DFT results

Task: estimate the PBE result for SnNi4Lu (No. 216) (under biaxial strain of +1% in the (001) plane, other dimensions fixed).
Answer: mean density of states in a window of roughly ±0.2 eV centred on E_F 0.877 states/eV per atom

Q: What does LDA give for Ni3IrSi4 (No. 146) (remark: doubtful: it includes the strain energy of another functional's geometry)?
A: The formation energy from the elements is -0.52 eV per atom.